Computed values

zinc-blende AlP (space group F-43m), Nb on Al's site, with the pure elements as reservoirs / r²SCAN with HSE06 band edges (remark: not checked against measurements) / formation energy with Fermi level in mid gap 2.04 eV / most stable charge with Fermi level in mid gap 0.00 e
GeS<sub>2</sub> in the amorphous state, reaction Ge-S + HCl → Ge-Cl + H-S of one molecule with one Ge-S bond, at one 2.15 Å bond picked for a low transition state, with the attacked Ge bonded to 3 S, and the leaving S to 2 Ge at an angle of 105° to the bond, in the product / r²SCAN+rVV10 (remark: a learned potential made the glass; other bonds change too; the molecule splits at another bond first) / Bader charge of the attacked Ge 1.52 e / Bader charge of the leaving S -0.35 e / Bader charge of the molecule's Cl -0.50 e / Bader charge of the transferred H 0.03 e
Cu (space group Fm-3m), randomly placed Sb atoms on Cu sites, 2.9 per 100 lattice sites / r²SCAN on PBEsol geometries / rough share of the projected density of states at the Fermi level (on Cu) 98 % / rough share of the projected density of states at the Fermi level (on Sb) 2 %
single Fe adatom on α-cristobalite SiO<sub>2</sub>(101) with 4.9 F per nm², unreacted with the surface / HSE06+D3(BJ)//r²SCAN+rVV10 (remark: the same calculation in r2SCAN+rVV10 missed its lab check) / binding energy against the free atom (positive if bound) 0.22 eV
amorphous phase of In-Ga-Zn-O with 3:1:1 cation stoichiometry, In atom (bonded to 6 O; 3.94 Å from the defect) at interstitial H (charge -1; as H on metal; nearest metals Zn at 1.6 Å, In at 2.3 Å, In at 2.6 Å, Zn at 3.7 Å and Ga at 3.7 Å) / r2SCAN (remark: such values missed their lab check, which had only other elements; a learned potential made the glass; usually not the lowest form at this charge; includes a lasting rearrangement of the glass) / quadrupole coupling C_Q of ¹¹⁵In -112 MHz / field-gradient asymmetry η 0.61
initially clean Cu<sub>2</sub>O(111) with 4.8 adsorbed HBr molecules per nm², 1.24 nm² cell / r²SCAN+rVV10 (remark: a rebuilt layer, which a real surface needn't reach) / mean Bader charge before the modification (lifted surface O bonded to 2 H of the added atoms) -1.08 e / mean Bader charge after the modification (lifted surface O bonded to 2 H of the added atoms) -1.19 e
polar orthorhombic (Pca21) ZrO2 with Y on 3.12% of the cation sites and H on 1.56% of the anion sites, stress-free, one quasi-random Zr31YO63H cell, single domain, axis 1 the long one and 3 along the polarization as counted from fluorite / r²SCAN+rVV10 (remark: not checked against measurements) / elastic constant C44 86 GPa / elastic constant C55 87 GPa / elastic constant C66 122 GPa
Ir impurity at the Σ9 (221)[1-10] symmetric tilt grain boundary in body-centered cubic Mo, most stable interstitial site, one solute atom per 0.89 nm² / r2SCAN (remark: this method missed its lab check) / segregation energy from a substitutional site in bulk Mo (negative if bound) -0.77 eV